[spin-polarized r2SCAN+rVV10 on geometries relaxed without spin] tetragonal P4mm PbZr0.5Ti0.5O3(001) ferroelectric capacitor with Cr(001) electrodes under short-circuit boundary conditions, 16 cation planes thick, ending in (Zr,Ti)O2 below and PbO above, ordered alloy, bcc Cr strained to fit the film, abrupt single-domain model, at the top electrode (remark: the same calculation in r2SCAN+rVV10 missed its lab check; sensitive to spin; carriers spilled into the film in r2SCAN+rVV10, so barriers and fields reflect a pinned band edge, not the interface; electrons in the film probably pin an interface's barrier; includes any change in the interface's bonding): electron barrier change ΔΦn upon polarization switching (away from the electrode minus toward it) = 0.08 eV
[PBEsol on HSE06 geometries] wurtzite GaN in P63mc, Fe on Ga's site next to In on Ga's site, charge 0, spin 5/2, about Cs symmetry, nucleus: Fe with 4 N at 1.95 to 1.98 Å, part of the defect and with the most spin: net unpaired spin inside the atomic Voronoi polyhedron = 3.820 electrons
[HSE06-D3(BJ)//r2SCAN+rVV10 with a ωB97M-V cluster correction] Cl-terminated Si(111) with one Cl per top-layer Si atom, etch step (*Si)3SiCl + Br(g) → (*Si)2SiBrCl + *Si• (Br• breaking the Si-Si back bond), 1.15 nm² slab cell (remark: not checked against measurements; without the halogen atom's spin-orbit coupling): adsorption energy of the unreacted molecule (negative = exothermic) = -0.17 eV, ΔE_rxn (separated reactants → product) = 0.53 eV
[PBEsol ΔSCF on r2SCAN+rVV10 geometries] (0001) face of alpha-phase Al2O3, hydroxylated to 5.1 terminally bound and 5.1 bridge-bonded OH per nm², O atom (bonded to H and C; accepting an H bond from O, donating an H bond to O) of intact adsorbed acetylacetone (enol), adsorbed at a surface density of 0.73 × 10¹⁴ per cm² (remark: not checked against measurements; a bond of the surface opens): O 1s CLS relative to the O bonded to H and C in gas-phase acetylacetone (Hacac) = 0.64 eV
[DD-RSH-CAM] Al7GaN8 in Cm, Re_Ga, ordered alloy (remark: a charge may not be stable): lowest thermodynamically stable charge state = -2 e
[PW6B95-D3(BJ)//ωB97X-D3(BJ)] gas-phase protolysis TiCpCl2F + HF → TiCpClF2 + HCl (remark: the same calculation in ωB97M-V missed its lab check on activation energies): enthalpic barrier at 298 K from infinitely separated reactants along the singlet reaction path = 25.5 kJ mol⁻¹
[r2SCAN meta-GGA] hafnium carbide (HfC) in Fm-3m, under uniaxial tension along [111], all other stress components relaxed: Young's modulus E in the linear elastic regime = 451 GPa
[RPBE] rock-salt zirconium nitride, diffusion of Zr-site Ag via Zr vacancies, path: the lowest for long-range travel (remark: a rival form or path lies close; not checked against measurements): pressure derivative of the migration barrier, dE_m/dP = 7.4 Å³, minimum ∂Em/∂ε_biax over orientations, (001) plane, tensile strain positive = -188 meV/%, biaxial strain sensitivity of the activation energy for migration, (001) plane, tension positive, signed maximum over orientations = -164 meV/%, minimum strain derivative of the migration barrier over orientations, uniaxial stress along [100] (tensile strain positive) = -77 meV/%, upper limit over orientations of the slope of hopping barrier versus tensile strain, uniaxial loading along [100] = -58 meV/%
[ωB97M-V/SMD//B3LYP-D4 with 12 explicit outer waters plus a DLPNO-CCSD(T) correction found without them] reaction [TaO(OH)3(H2O)2] + C6H15NO3 ⇌ [Ta(C6H12NO3)(OH)2] + 4 H2O in aqueous solution, ligand, in any protonation state: triethanolamine (remark: not checked against measurements, and ωB97M-V/SMD's mean absolute error on binding constants is 2.5 log units): log_10 K (25 °C) = 7.7
[binary-encounter-Bethe (BEB) theory on Hartree-Fock orbitals with an ωB97M-V threshold] gaseous ZnH(CF3), name: hydrido(trifluoromethyl)zinc (remark: this method missed its lab check): maximum total electron ionization cross section σ_max = 7.28 Å²
[RPBE] 2H-WS2 in P63/mmc, C on S's site next to C on S's site, 2H polytype, at the measured lattice, charge -2, D3h symmetry, local vibrational mode: the 3rd highest of 5, shared by the defect's C and C: mode frequency (harmonic) = 641 1/cm
[RPBE] Ru substituting for Ti at the coincidence interface of C54 TiSi2(001) with Ti-terminated TiN(111), one solute in every 1.38 nm², 7:19 surface cells coincident, 4.2° twist, TiN lattice strained by -3.1% and -3.6%, axes ordered from a (shortest) to c (longest) (remark: the same calculation in r2SCAN missed its lab check; an idealized interface, with no sites tried inside the TiN; the host has moments that may be an artifact; the interface was relaxed in a higher electronic state; the conductor would break within itself first): ΔW_sep per solute atom (Rice-Wang), solute on the TiN fracture surface, negative for embrittlement = 1.82 eV